DFT results

PtGe (platinum germanide) [P6_3mc] by DFT-PBEsol → lowest zone-center optical phonon frequency (negative if imaginary) 42.52 cm-1
Sr2Mn2O5 (strontium manganese oxide) [Pbam], spin-paired calculation by DFT-PBEsol → theoretical band gap 0.00 eV
Nb3ZrO8 [Pmm2] by MACE-MPA-0 (machine-learned potential) → average volume per atom 11.2 Å^3/atom
WCrO4 (tungsten chromium oxide) [P-42_1m], -1.5% equibiaxial strain in (110) by DFT-PBEsol → lattice parameter a 4.664 Å, unit cell dimension c 5.454 Å, density 8.394 g/cm³, average nearest-neighbor distance ⟨d_NN⟩ 1.900 Å, shortest O nearest-neighbour distance 1.838 Å, longest center-to-vertex distance in the O coordination polyhedron 2.031 Å
ordered K0.5Li0.5TaO3 [Pmm2] by r²SCAN+rVV10 → theoretical band gap 2.62 eV
CdI2-type SnSe2, -2.25% [1-100] uniaxial strain, lateral dimensions fixed by PBE+D3(BJ) (remark: without LO-TO splitting) → highest-frequency Γ mode without LO–TO splitting 246 cm-1
PbTi2HfO6 (lead titanium hafnium oxide) [R32] by PW91 → magnetization M 0.17 Bohr magnetons per atom
ZrBr (zirconium bromide) [R-3m], cell parameters taken from ZrCl by PBE+D3(BJ) → average band velocity magnitude at E_F 2.263 10⁵ m/s
ordered Sn0.5Ge0.5As [P3m1] by PBE+D3(BJ) → formation energy per atom 0.08 eV per atom
cubic Y2O3 [Ia-3], -1.2% biaxial strain in the (001) plane by DFT-r2SCAN → theoretical E_g^dir 4.715 eV; vs experimental value: unstrained Y2O3 (Ia-3): band gap = 5.5 eV
K6ZnS4 (potassium zinc sulfide) [P6_3mc] by r²SCAN+D3(BJ) → theoretical band gap 2.39 eV
W3TaS8 (tungsten tantalum sulfide) [P-6m2] by DFT-PBE (remark: doubtful: it includes the strain energy of another functional's geometry) → formation energy per atom -0.91 eV per atom
TaNiSi2 (tantalum nickel silicide) [Pmn2_1], cell parameters taken from HfNiSi2 by DFT-PBE → theoretical band gap 0.00 eV
alpha-CsCl [Pm-3m], +1% equibiaxial strain in (001) by DFT-PBE → energy relative to the unstrained structure 0.605 meV atom⁻¹, average in-plane normal stress (+ tensile, − compressive) 0.351 GPa
Ni-Ag compound NiAg7 [Cmmm] by DFT-PBE → average volume per atom 16.9 Å^3/atom
YAlN2 (yttrium aluminum nitride) [P3m1] by MACE-MPA-0 (machine-learned potential) → average volume per atom 14.4 Å^3/atom